Calculated properties

Task: estimate the HSE06 result for Cs4SrHg3F12 (space group Im-3m).
Answer: calculated E_g^SOC 3.30 eV

Task: estimate the r2SCAN+U result for orthorhombic PtCuO2 (space group Pmmm, no. 47).
Answer: absolute value of eQV_zz/h at the oxygen nucleus 3.31 MHz and position of the highest-frequency peak in the oxygen NQR spectrum 0.949 MHz

Q: What does r2SCAN give for rhombohedral Ca4N2ClF (space group R-3m, no. 166)?
A: The N 2p electron count per atom (filled states) is 4.9, the N 2p-band center vs. VBM (occupied states) is -0.44 eV, the Cl 3p electron count per atom (filled states) is 5.8, the Cl 3p-band center vs. VBM (occupied states) is -4.73 eV, the F 2p electron count per atom (filled states) is 5.8 and the F 2p-band center vs. VBM (occupied states) is -6.11 eV.

Q: What does r2SCAN give for SrAu4Ga (space group Cmcm)?
A: The nearest-neighbour Au–Ga distance is 2.55 Å, the NN Au–Au separation is 2.76 Å and the nearest-neighbour Sr–Au distance is 3.10 Å.

Q: What does r2SCAN give for monoclinic TmPb2SbO6 (space group C2/m, no. 12)?
A: The nearest-neighbour Sb–O distance is 1.98 Å, the nearest-neighbour Tm–O distance is 2.19 Å and the nearest-neighbour Pb–O distance is 2.60 Å.

Q: What does r2SCAN give for tetragonal Zn3CuCa2Ge4 (space group P-4m2, no. 115)?
A: The average net Bader charge per Ca atom is 1.42 e, the average net Bader charge per Cu atom is -0.14 e, the average net Bader charge per Zn atom is 0.01 e and the average net Bader charge per Ge atom is -0.68 e.

Task: estimate the r2SCAN result for MgZrIr2 (space group Fm-3m).
Answer: average Bader volume per Mg atom 5.0 Å3, average Bader volume per Zr atom 11.8 Å3 and average Bader volume per Ir atom 24.1 Å3

Task: estimate the r2SCAN result for hexagonal Al3CuNiCoZr3 (space group P-6, no. 174).
Answer: G 77.1 GPa, Young's modulus (Y) 195 GPa, Poisson's ratio 0.27, D_calc 6.18 g/cc, bulk modulus under hydrostatic loading 139 GPa and universal elastic anisotropy index 1.0

Task: estimate the r2SCAN result for monoclinic RhAlLi4O6 (space group C2, no. 5).
Answer: average net Bader charge per Li atom 0.90 e, average net Bader charge per Al atom 2.58 e, average net Bader charge per Rh atom 1.75 e and average net Bader charge per O atom -1.32 e

Task: estimate the r2SCAN+U result for NiF2 (space group Pbcn).
Answer: VB1–VB2 splitting in the spin channel of the VBM 0.00 eV

Q: What does r2SCAN give for Cs3In3(PO4)4 (space group C2/c)?
A: The conduction-band effective mass at 16° from the normal to the (001) plane is 0.47 m0, the conduction-band effective mass at 16° from the a axis is 0.52 m0 and the electron effective mass along the b axis is 0.58 m0.

Q: What does r2SCAN give for Sc6Ag2CO (space group Fm-3m) (remark: metallic, and in good metals electrons carry most of the heat)?
A: The Pugh's ratio B/G is 1.87, the compressional wave velocity is 6.07 km s⁻¹, the transverse wave speed c_T is 3.39 km s⁻¹, the mean sound speed is 3.78 km s⁻¹, the Debye temp. is 432 K and the κ_min is 1.1 W/(m K).

Task: estimate the r2SCAN result for Mg2IrAu (space group I4/mmm).
Answer: nearest-neighbour Mg–Au distance 2.76 Å and nearest-neighbour Mg–Ir distance 2.76 Å

Q: What does r2SCAN+rVV10 shifted to the HSE06 gap give for monoclinic LaPb2TlBr8 (space group P2/m, no. 10)?
A: The n_∞ is 2.05, the ion-clamped dielectric constant is 4.21, the n(589 nm) is 2.14, the optical anisotropy Δn in the long-wavelength limit is 0.055, the optical birefringence at 589 nm is 0.057 and the Abbe number is 16.

Q: What does HSE06 give for triclinic CrMgO3 (space group P-1, no. 2)?
A: The calculated minimum direct energy gap is 2.34 eV.

Task: estimate the r2SCAN result for hexagonal Sc4BiN2S (space group P-6m2, no. 187).
Answer: ΔH_f -1.70 eV atom⁻¹